crystal  symmetry  method  result
monoclinic Zn2MoO4(SeO3)  P21, #4  r2SCAN meta-GGA  mean Bader charge (Zn) 1.43 e; mean Bader charge (Mo) 2.75 e; mean Bader charge (Se) 2.11 e; mean Bader charge (O) -1.10 e
triclinic C8H18O12U  P-1, #2  r²SCAN+rVV10  mean Bader charge (U) 3.09 e; mean Bader charge (H) 0.27 e; mean Bader charge (C) 0.80 e; mean Bader charge (O) -1.20 e
orthorhombic LaGeS3  Pna21, #33  r2SCAN meta-GGA  mean Bader charge (La) 1.98 e; mean Bader charge (Ge) 1.09 e; mean Bader charge (S) -1.02 e
hexagonal VCrAlC  P63mc, #186  r2SCAN meta-GGA  mean Bader charge (V) 0.99 e; mean Bader charge (Cr) 0.69 e; mean Bader charge (Al) -0.03 e; mean Bader charge (C) -1.65 e